Crystal, Symmetry, System, Theory, Remark, Result
a-InGaZnO (In:Ga:Zn = 2:3:1), -, "O atom (neighbours Zn at 1.96 Å (which has 4 O), In at 2.02 Å (4 O), In at 2.08 Å (5 O)), defect-free, quenched sample 7, 1 eV broadening, energy scale calibrated to ZnO's measured peak", LAK with a full core hole on r2SCAN geometries, such values missed their lab check; a learned potential made the glass, 5th peak energy in O K-XANES (of 5 peaks) 546.9 eV
zinc substituting for silicon near the interface of amorphous SiO2 on amorphous InGaZnO4, -, "1.0 Å into the amorphous SiO2 from interface 1, at a site bonded to 4 O", HSE06 hybrid DFT, one site in one model; includes a wider rearrangement of the stack; involves a charge at which the stack's own anions bond to each other; not converged with the cell's size; this method missed its lab check, (+2/+1) charge transition level above the VBM of amorphous InGaZnO4 1.09 eV; CTL (+2/+1) depth below the a-InGaZnO4 CBM 1.53 eV; (+2/+1) charge transition level above the VBM of amorphous SiO2 1.54 eV; CTL (+2/+1) depth below the a-SiO2 CBM 5.93 eV; (+1/-2) charge transition level above the VBM of amorphous InGaZnO4 1.60 eV; CTL (+1/-2) depth below the a-InGaZnO4 CBM 1.02 eV
"initially bare Mo(100), then modified (added S: 10.1 per nm²)", -, "recoil ejection of S from the surface, kick along the outward normal to the S atom, which has 4 S-Mo bonds to the surface and is outermost, 0.79 nm² cell at 0 K", r2SCAN meta-GGA, -, "mean S–Mo anchoring bond length, pre-kick 2.50 Å; pre-recoil Bader charge QB of the S that receives the kick -0.71 e; mean Bader charge ⟨q_Mo⟩ of its bonding partners before the recoil 0.62 e"
insertion CuI(g) + SiF2(g) → Cu(SiF2I)(g), -, -, transition-state theory with Eckart tunneling on PBE0-D3(BJ)//ωB97X-D3(BJ), "the same calculation in ωB97M-V missed its lab check on rates; in ωB97M-V at 300 °C it's limited by collisions, so only an upper bound; part of the path wasn't followed, so the barrier may be higher; overstated, as the saddle lies below the reactants; may be far slower at low pressure", log₁₀ of the second-order rate constant (cm³ molecule⁻¹ s⁻¹) in the infinite-pressure limit at 100 °C -9.5; log₁₀ of the second-order rate constant (cm³ molecule⁻¹ s⁻¹) in the infinite-pressure limit at 200 °C -9.4; log₁₀ of the second-order rate constant (cm³ molecule⁻¹ s⁻¹) in the infinite-pressure limit at 300 °C -9.4; log₁₀ of the second-order rate constant (cm³ molecule⁻¹ s⁻¹) in the infinite-pressure limit at 400 °C -9.4
elementary step Zn(C2H5)2Cl* + * → Zn(C2H5)Cl* + C2H5* on W(110), -, -, harmonic transition-state theory on r2SCAN+rVV10//rev-vdW-DF2, the same calculation in rev-vdW-DF2 missed its lab check on barriers; a bond is so stretched that an adsorbate may be little more than its pieces; the path may not begin at the reactant's pose; a reactant or product has no intact minimum; further bonds break past the saddle, log10 of the rate constant of the forward reaction in s⁻¹ at 200 °C 12.1; log10 of the rate constant of the forward reaction in s⁻¹ at 300 °C 12.1; log10 of the rate constant of the forward reaction in s⁻¹ at 400 °C 12.1
beta-gallium sesquioxide, -, "Zr–vacancy defect pair (ZrGa–VGa), on the Ga site with 4 O neighbours at a mean 1.84 Å and the Ga site with 4 O neighbours at a mean 1.84 Å, net spin 1 μB at charge -1 and 0 μB at charge -2, in a metastable form at charge -1", HISS, "it has rearranged away from the named sites; one charge is never the lowest (negative U); such barriers missed their lab check, and real ones can be far lower", "classical electron trapping barrier from configuration-coordinate potential energy curves, defect charge -1 before capture 0.50 eV; Eb (Marcus), electron capture, q = -1 0.54 eV"
amorphous SiO2 with one OH group to six Si (modelled as Si36O75H6), -, "reaction Si-O + HBr → Si-Br + H-O of one molecule with one Si-O bond, at one 1.61 Å bond picked for a low product, with the attacked Si bonded to 4 O, and the leaving O to 2 Si at an angle of 141° to the bond, before the molecule comes", r2SCAN+rVV10, the glass is a bond-switching model, Bader effective charge of the Si being attacked 3.27 e; leaving O Bader charge -1.64 e
a-InGaZnO (In:Ga:Zn = 1:1:2), -, "Zn atom (bonded to 5 O; 3.57 Å from the defect) at an O vacancy (charge +2; the missing O was bonded to 2 In and 2 Zn; nearest metals Zn at 1.8 Å, In at 2.3 Å, In at 2.3 Å, Zn at 2.8 Å and Ga at 3.3 Å)", r2SCAN meta-GGA, "not checked against measurements; a learned potential made the glass; without the cell's charged background, about 0.2 eV higher per unit of positive charge; with the core hole its sign may differ", "initial-state Zn 1s core-level shift (CLS) from the mean Zn binding energy in the defect-free film 0.35 eV; Zn 1s binding energy shift without final-state effects, relative to the same atom in the absence of the defect 0.17 eV"
zincite (zinc monoxide), -, "P incorporated on the O sublattice (PO), net spin 0 μB at charge +3 and 1 μB at charge +2, in a metastable form at charge +3", DD-r2SCAN, the same atoms are lower as another defect; a lower electronic state was found; it has rearranged away from the named sites; one charge is never the lowest (negative U); one vibration describes it poorly; such values missed their lab check, "Huang–Rhys factor in charge state +3, starting from the geometry of charge state +2 58; ħω_eff, charge state q = +3, along the +3/+2 configuration coordinate 43 meV; ħω_eff, charge state q = +2, along the +3/+2 configuration coordinate 27 meV"
ZB gallium monoarsenide, -, "Pt interstitial defect (Pt_i), neutral, 1e20 defects/cm³", r2SCAN + T-matrix and Boltzmann transport, "this method missed its lab check; rough, as an atom is too loosely held to be harmonic", relative decrease in lattice thermal conductivity κL at 300 K 62 %; extra thermal resistivity at T = 300 K 38 m K/kW
the aqueous cleavage of the B-O bond of BF2-OSi(OH)3 (a cluster model of borosilicate glass) by HO2⁻ (keeping its O-O bond), -, "3 further explicit waters, etchant at 1 mol/L, associative path", PBE0-D3(BJ)/SMD//B3LYP-D4, "this method missed its lab check; in ωB97M-V/SMD it lies below a neighboring minimum, so is no barrier from that side", ΔG(separated reactants → TS2) at 25 °C (H transfer) -51.8 kJ/mol
Ta48Al12N40 with an amorphous structure, -, melt-quenched, r2SCAN on PBEsol geometries, a learned potential made the glass, density of states at the Fermi level 0.34 states/(eV atom)
gaseous B(OMe)3, -, name: trimethoxyborane, G0W0@ωB97X-D3(BJ)//ωB97X-D3(BJ), -, "electron binding energy of occupied level 7, numbered downward from the highest with degenerate levels taken together 15.5 eV; electron binding energy of occupied level 8, numbered downward from the highest with degenerate levels taken together 16.3 eV; electron binding energy of occupied level 9, numbered downward from the highest with degenerate levels taken together 17.2 eV; electron binding energy of occupied level 10, numbered downward from the highest with degenerate levels taken together 18.0 eV"
Aurivillius-phase SrBi2Ta2O9, Cmc21, "interstitial Ar, with the pure elements as reservoirs", HSE06 hybrid DFT, a lower state may be missing; not checked against measurements, defect formation energy E^f for a mid-gap Fermi level 4.16 eV; equilibrium charge state for a mid-gap Fermi level 0.00 e; energy of formation for net charge 0 with the electron chemical potential at the VBM 4.16 eV
amorphous In-Ga-Zn oxide (In:Ga:Zn = 3:2:1), -, "O atom (bonded to 1 In, 2 Ga and 1 Zn at 1.93 to 2.38 Å), defect-free, quenched sample 4", HSE06 on r2SCAN geometries, such values missed their lab check; a learned potential made the glass, ¹⁷O quadrupole coupling constant (C_Q) -1.29 MHz
cubic yttrium sesquioxide, -, "Al–N defect pair (AlY–NO), charge +2, spin 1/2, on the Y site with 6 O at a mean 2.28 Å, about C1 symmetry, nucleus: N with 1 O at 1.39 Å, 1 Al at 1.92 Å and 1 Y at 2.39 Å, part of the defect and with the most spin", HSE06 hybrid DFT, -, isotropic hyperfine parameter A_iso of ¹⁴N 30.2 MHz; dipolar hyperfine coupling T of ¹⁴N (A∥ = A_iso + 2T) 39.1 MHz; ¹⁴N quadrupole coupling constant e²qQ/h -6.63 MHz; EFG asymmetry parameter η 0.61; atomic spin population (Voronoi partitioning) 0.766 electrons; s-projected spin magnetization within the atom's PAW sphere 0.020 electrons